First-principles data

DD-r2SCAN predicts that arsenic on the oxygen site in α-quartz silicon(IV) oxide (in its lowest form at each charge) (remark: not checked against measurements) has a transition level above valence band (0/-1) of 6.97 eV, a pressure coefficient of the transition level's height above the valence band (0/-1) of 39 meV/GPa and a pressure coefficient of the transition level's depth below the conduction band (0/-1) of 90 meV/GPa.
r2SCAN gives an O atom (bonded to 1 In, 1 Ga and 1 Zn at 1.83 to 2.07 Å) in amorphous InGaZnO4 (defect-free, quenched sample 4) (remark: such values missed their lab check; a learned potential made the glass) a quadrupole coupling C_Q of ¹⁷O of 4.71 MHz and a field-gradient asymmetry η of 0.32.